First-principles data

crystal  symmetry  system  functional  remark  result
cubic Y2O3  Ia-3, #206  Si_Y-H_i complex, charge +1, spin 1/2, on the Y site with 6 O at a mean 2.28 Å, about C1 symmetry, nucleus: O with 1 H at 1.00 Å and 3 Y at 2.26 to 2.37 Å, 3.1 Å from the atom with the most spin  HSE06  this charge is never the stable one  isotropic ¹⁷O hyperfine coupling a -66.0 MHz; axial ¹⁷O hyperfine coupling b (A∥ = a + 2b) -15.4 MHz; quadrupole coupling eQVzz/h of ¹⁷O -6.72 MHz; field-gradient asymmetry η 0.02; net spin on the atom (in its Voronoi cell) 0.088 electrons; net s spin on the atom (in its PAW sphere) 0.008 electrons
alpha-quartz SiO2  P3221  Zr on Si's site next to interstitial Cu, charge +2, spin 1/2, about C1 symmetry, nucleus: O with 2 Si at 1.68 Å and 1 Cu at 1.92 Å, 1.92 Å from the atom with the most spin  DD-PBE0 on HSE06 geometries  -  isotropic ¹⁷O hyperfine coupling a -28.7 MHz; axial ¹⁷O hyperfine coupling b (A∥ = a + 2b) -6.83 MHz; quadrupole coupling eQVzz/h of ¹⁷O 5.17 MHz; net spin on the atom (in its Voronoi cell) 0.031 electrons
amorphous indium gallium oxide with an atomic In:Ga ratio of 2:1  -  O atom (bonded to 3 In and 1 Ga; 4.00 Å from the defect) at an O vacancy holding one H (charge -1; as H on metal; the missing O was bonded to 4 In; nearest metals In at 2.1 Å, In at 2.2 Å, In at 2.3 Å, In at 2.4 Å and Ga at 2.7 Å)  r2SCAN  such values missed their lab check; a learned potential made the glass; it may ionize in a larger cell; metals trap two of the electrons, and in HSE06 such forms are almost never as stable as charge +1  quadrupole coupling C_Q of ¹⁷O -2.44 MHz; field-gradient asymmetry η 0.75
diamond cubic Si  -  Au_Si-Sb_Si complex, charge +1, spin 1/2, about Cs symmetry, nucleus: Si with 4 Si at 2.35 to 2.37 Å, 7.81 Å from the atom with the most spin, mean of 2 alike  r²SCAN on HSE06 geometries  the ground state is unsure; the isotropic part lacks core polarization  isotropic ²⁹Si hyperfine coupling a -11.6 MHz; axial ²⁹Si hyperfine coupling b (A∥ = a + 2b) -2.31 MHz
amorphous In-Ga-Zn oxide (In:Ga:Zn = 1:4:1)  -  In atom (bonded to 6 O; 3.66 Å from the defect) at an O vacancy (charge +2; the missing O was bonded to 1 In, 2 Ga and 1 Zn; nearest metals In at 2.4 Å, Ga at 2.5 Å, Zn at 2.7 Å, Ga at 2.8 Å and Zn at 3.2 Å)  LAK on r²SCAN geometries  such values missed their lab check, which had only other elements; a learned potential made the glass; includes a lasting rearrangement of the glass  quadrupole coupling C_Q of ¹¹⁵In -78 MHz
CH3O* on hfac-precovered Ru(0001) (1.3 hfac/nm²)  -  1.59 nm² cell, hfac: hexafluoroacetylacetonate  RPBE//rev-vdW-DF2  the same calculation in rev-vdW-DF2 missed its lab check on clean surfaces; the clean surface's cell may differ in width  change in adsorption energy from the clean surface (positive if weaker) -0.16 eV
sinoite (Si2N2O)  -  Al_Si-H_i complex, in its lowest form at each charge  HSE06  not checked against measurements  transition level above valence band (+1/0) 0.03 eV; pressure coefficient of the transition level's height above the valence band (+1/0) 11 meV/GPa; pressure coefficient of the transition level's depth below the conduction band (+1/0) 46 meV/GPa
S diffusion along the Σ9 (114)[1-10] STGB in fcc Ir  -  -  r2SCAN  this method missed its lab check  migration barrier of the pair of substitutional S and a vacancy on Ir sites (along [1-10]) 1.49 eV; migration barrier of the pair of substitutional S and a vacancy on Ir sites (along [22-1]) 2.78 eV; migration barrier of the S interstitial or interstitialcy (along [1-10]) 0.93 eV; migration barrier of the S interstitial or interstitialcy (along [22-1]) 3.45 eV
single Si vacancy in the near-interface region of SiO2 on (111)-oriented Si  -  0.9 Å into the Si from interface 1, at a site bonded to 1 O + 3 Si  HSE06  one site in one model; its rebonding leaves an atom further out short of a bond; a broken-symmetry spin state  shortest distance across the vacancy, Si-Si (charge state 0) 2.53 Å; largest Hirshfeld spin of one atom, on Si (charge state 0) -0.46 μB
MoH2Cp2 adsorbed on Mo(110) precovered with 4.6 H per nm²  -  1.75 nm² cell  r²SCAN+rVV10//rev-vdW-DF2  the same calculation in rev-vdW-DF2 missed its lab check on clean surfaces; an adsorbate's ring lies on the surface, and has nearly left its metal; an adsorbed state may be short-lived; it may split as it lands  change in adsorption energy from the clean surface (positive if weaker) 0.13 eV
H3PO4-induced Si–O bond rupture in aqueous solution for the borosilicate glass model SiF3-OB(OH)2  -  3 further explicit waters, etchant at 1 mol/L, associative path  ωB97M-V/C-PCM//B3LYP-D4  this method missed its lab check  Gibbs energy of the first intermediate relative to the separated reactants (adduct, 25 °C) -0.9 kJ/mol
bare NiSi(010), in the setting Pnma, whose b is the shortest axis  -  surface Si atom (bonded to 4 Ni and Si, and to Co of the adsorbate; 0.1 Å above the adsorbate-free surface's top heavy atom; one of 2 alike) beside intact adsorbed CoCp2, coverage 0.89 per nm²  PBEsol ΔSCF on r²SCAN+rVV10 geometries  its lab check passed, but had no case like this; the thin slab distorts; the surface is metastable, as it has a lower form; partly dissociated, with a bond stretched by over 18%; a bond of the surface opens  core-level Si 2p3/2 binding energy (from the Fermi level, calibrated to one measured line) 99.32 eV; core-level Si 2p3/2 binding-energy shift (relative to the substrate's own line) -0.44 eV